Calculated properties

formula & symmetry & case & method & remark & result \\
\hline
O vacancy with added S near the amorphous HfO2/amorphous SiO2 interface & - & 1.2 Å from interface 1 on the amorphous HfO2 side & HISS & one site in one model; a metastable level in HSE06; the passivant doesn't stay bonded at the defect; the defect moves or rebonds away from this site; includes a wider rearrangement of the stack; an unsure charge correction; the same calculation in HSE06 missed its lab check & thermodynamic charge-state transition energy (+6/+5) measured from the valence band top of amorphous HfO2 3.05 eV \\
alpha-gallium(III) nitride & - & defect pair of a N vacancy and an In atom occupying a Ga lattice site (VN–InGa), charge 0, spin 1/2, about Cs symmetry, nucleus: N with 4 Ga at 1.94 to 1.96 Å, 1.95 Å from the atom with the most spin, mean of 2 alike & DD-PBE0 on HSE06 geometries & - & isotropic part of the nitrogen-14 hyperfine tensor 9.66 MHz; ¹⁴N dipolar HFCC A_dip (A∥ = A_iso + 2A_dip) 1.10 MHz; ¹⁴N nuclear quadrupole coupling constant 0.35 MHz; N↑ − N↓ in the atom's Voronoi cell 0.023 electrons \\
rutile GeO2 & P42/mnm & Si on Ge's site next to interstitial H, charge +1, Cs symmetry & PBEsol at r2SCAN's lattice & - & H–O bond length at the defect 1.013 Å; d(H···O) from the defect H to the closest acceptor it faces 1.846 Å; average Si–O bond length over 3 bonds to the defect Si 1.755 Å \\
Re & P63/mmc & Hf on Re's site & RPBE on r2SCAN geometries & not checked against measurements & heat of solution of Hf from bulk hafnium 0.86 eV \\
3C-silicon carbide & F-43m, no. 216 & Mg atom occupying a Si lattice site (MgSi), 3C polytype, charge -1, spin 1/2, about C3v symmetry, nucleus: C with 3 Si at 1.86 Å and 1 Mg at 2.20 Å, with the most spin & DFT-HSE06 & - & ¹³C hyperfine A-tensor eigenvalue closest to zero -2.43 MHz; ¹³C hyperfine principal value A2 (intermediate in magnitude) -2.43 MHz; largest-magnitude principal value of the ¹³C hyperfine tensor 157 MHz; core spin-polarisation contribution to the ¹³C Fermi contact term -61.3 MHz \\
free-standing (111) slab of polar orthorhombic (Pca21) HfO2 with 10 cation layers & - & polar axis: c, adsorbates: none & r2SCAN+rVV10 & not checked against measurements & mean Bader charge of the cations in cation layer 7 from the face the polarization points toward 2.66 e; mean Bader charge of the cations in cation layer 8 from the face the polarization points toward 2.66 e; mean Bader charge of the cations in cation layer 9 from the face the polarization points toward 2.67 e; mean Bader charge of the cations in cation layer 10 from the face the polarization points toward 2.64 e \\
clean InAs (110) facet & - & reaction SiH4(g) → SiH3* + H* (dissociative adsorption; SiH3 goes to the As atom and H to the In atom) at two bonded surface atoms (bare In and bare As), 1.57 nm² surface cell & rev-vdW-DF2//r2SCAN+rVV10 & r2SCAN+rVV10 missed its lab check on barriers & activation energy with respect to the adsorbed reactant 1.29 eV; apparent activation energy (TS relative to the separated reactants) 1.03 eV; reverse barrier 0.27 eV; overall reaction barrier, maximum energy rise from any state to a subsequent state 1.29 eV \\
Ir(acac)(CO)2 on Ir(111) at a precoverage of 15.5 Zn per nm² & - & 1.61 nm² cell, acac: acetylacetonate & rev-vdW-DF2 & - & sum of net atomic Bader charges over the adsorbate -0.11 e; Δφ on adsorption -0.47 eV; highest adsorbate normal-mode frequency (harmonic approximation) 3111 cm-1 \\
divanadium nitride (V2N) & P-31m, no. 162 & interstitial Ta diffusion & PBEsol on r2SCAN geometries & not checked against measurements & ΔE (true interstitial − most stable form, on a host atom's site) 1.05 eV \\
low quartz (silicon dioxide) & - & defect pair of interstitial H and a Sn atom occupying a Si lattice site (H_i–Sn_Si), spin magnetic moments of 0 and 1 μB in charge states +1 and 0, respectively & HISS & other motions may carry the capture; one vibration describes it poorly; such barriers missed their lab check, and real ones can be far lower & Marcus barrier for conduction-band electron capture by the +1 charge state 0.29 eV \\
a-In-Ga-O (cation ratio In:Ga = 3:1) & - & O atom (bonded to 4 In; 2.65 Å from the defect) at an O vacancy holding two H (charge 0; as two H on metals; the missing O was bonded to 4 In; nearest metals In at 2.2 Å, In at 2.2 Å, In at 2.2 Å, In at 2.4 Å and In at 3.7 Å) & DFT-r2SCAN & not checked against measurements; a learned potential made the glass; with the core hole its sign may differ & initial-state ΔBE(O 1s) vs. the O mean in the defect-free film 0.31 eV; initial-state ΔBE(O 1s) vs. the same atom without the defect -0.15 eV \\
amorphous multicomponent oxide with In, Ga and Zn cations in a mole ratio of 1:2:1 & - & O atom (bonded to 1 In and 2 Ga; 3.30 Å from the defect) at an O vacancy holding one H (charge -1; as H on metal; the missing O was bonded to 1 In, 1 Ga and 1 Zn; nearest metals Ga at 1.8 Å, Zn at 2.1 Å, In at 2.6 Å, Zn at 3.0 Å and Ga at 3.2 Å) & HSE06 on r2SCAN geometries & such values missed their lab check; a learned potential made the glass; it may ionize in a larger cell; metals trap two of the electrons, and in HSE06 such forms are almost never as stable as charge +1 & oxygen-17 quadrupolar coupling C_Q 5.85 MHz \\
ordered Hf0.5Zr0.5O2 & Pc, no. 7 & Sb atom occupying a Hf lattice site (SbHf), polar orthorhombic phase, Hf and Zr in alternate (001) planes, charge 0, spin 1/2, about C1 symmetry, nucleus: O with 2 Zr at 2.16 to 2.27 Å, 1 Sb at 2.17 Å and 1 Hf at 2.25 Å, 2.17 Å from the atom with the most spin & DFT-HSE06 & this charge is never the stable one & spin-up minus spin-down p occupation in the atom's PAW sphere 0.094 electrons \\
gaseous PbI2 & - & name: lead diiodide & G0W0@ωB97X-D3(BJ)//ωB97X-D3(BJ) & - & IE of occupied level 1, numbered from the top with degenerate levels merged 9.2 eV \\
gas-phase dissociation MoCl(NCMe)2⁺ (rearranged) → Mo(NCMe)2 + Cl⁺ & - & NCMe: acetonitrile & ωB97M-V//ωB97X-D3(BJ) & not checked against measurements & 0 K dissociation energy 11.19 eV \\
ZrC & Fm-3m & Cr on Zr's site, rich limits set by the pure elements or spontaneous vacancies, ignoring other compounds & RPBE on r2SCAN geometries & not checked against measurements & Cr impurity formation energy in the Zr-rich limit, referenced to bulk Cr 2.39 eV; Cr impurity formation energy in the C-rich limit, referenced to bulk Cr 1.52 eV \\